Computed values

BiCuSr in P63/mmc / DFT-PBEsol / D_calc 7.46 g/cm^3 / formation energy ΔE_cp relative to the most competing phases 49 meV per atom / density of states at the Fermi level 0.05 per eV per atom
F48Mo7V in Immm / HSE06+D3 / D_calc 2.72 g/cm^3 / formation energy ΔE_cp relative to the most competing phases 55 meV per atom
Bi2AsSe2 in C2/m / r²SCAN+D4 / D_calc 7.72 g/cm^3 / formation energy ΔE_cp relative to the most competing phases 18 meV per atom
tetragonal Mn2Sb in P4/nmm / DFT-r2SCAN / D_calc 6.80 g/cm^3 / formation energy ΔE_cp relative to the most competing phases -2 meV per atom / cohesive energy 3.17 eV per atom / density of states at the Fermi level 0.53 per eV per atom [measured: density 7 g/cm³ (tetragonal, 298 K)]
ErO6Sm3 in Ia-3 / DFT-r2SCAN / D_calc 7.50 g/cm^3 / formation energy ΔE_cp relative to the most competing phases 7 meV per atom
Ca2Ni12Si7 in P-6 / DFT-r2SCAN / D_calc 6.16 g/cm^3 / formation energy ΔE_cp relative to the most competing phases 24 meV per atom / cohesive energy 4.97 eV per atom / density of states at the Fermi level 0.56 per eV per atom
strontium metaborate in Pbcn / DFT-r2SCAN / D_calc 3.35 g/cm^3 / formation energy ΔE_cp relative to the most competing phases -12 meV per atom / cohesive energy 6.54 eV per atom
Mn4N3 in P4/mmm / DFT-r2SCAN / D_calc 6.12 g/cm^3 / formation energy ΔE_cp relative to the most competing phases 17 meV per atom / cohesive energy 4.46 eV per atom / density of states at the Fermi level 0.32 per eV per atom
Li2O6TeW in P21/c / r²SCAN+rVV10 / D_calc 5.86 g/cm^3 / formation energy ΔE_cp relative to the most competing phases -1 meV per atom / cohesive energy 5.17 eV per atom [measured: density 5.729 g/cm³ (calculated from unit cell)]
Pd2ThZn9 in I41/amd / DFT-r2SCAN / D_calc 9.08 g/cm^3 / formation energy ΔE_cp relative to the most competing phases 4 meV per atom / cohesive energy 2.66 eV per atom / density of states at the Fermi level 0.39 per eV per atom
ZrNbNi6 in P-6m2 / DFT-r2SCAN / D_calc 8.98 g/cm^3 / formation energy ΔE_cp relative to the most competing phases 13 meV per atom / cohesive energy 5.35 eV per atom / density of states at the Fermi level 0.54 per eV per atom
GaLa6Si2 in P-62m / r²SCAN+rVV10 / D_calc 6.14 g/cm^3 / formation energy ΔE_cp relative to the most competing phases 8 meV per atom / cohesive energy 4.80 eV per atom / density of states at the Fermi level 0.71 per eV per atom